Calculated properties

Calculations on polar orthorhombic (Pca21) Hf0.5Zr0.5O2 with Sn on 6.25% of the cation sites ((111) film at +2% biaxial strain, one quasi-random Hf15Zr15Sn2O64 cell, uniform polarization reversal through the tetragonal structure) with DFT (PBEsol) (remark: the same calculation in r2SCAN+rVV10 missed its lab check; real films switch at far lower fields) yield a homogeneous-switching coercive field from the path's steepest slope, forward of 9.9 MV/cm and an intrinsic coercive field from the maximum slope of the switching path, backward of 10.1 MV/cm.